First-principles data

We ran SevenNet-0 (machine-learned potential) on the PtAu(11-20) surface (R-3m) (film thickness 7.0 Å) and found that its surface energy σ is 1.42 J m⁻².
We ran PET-MAD-S 1.6 (machine-learned potential) on MgSiN2 (R-3m) and found that its ΔHf is -1.11 eV/atom.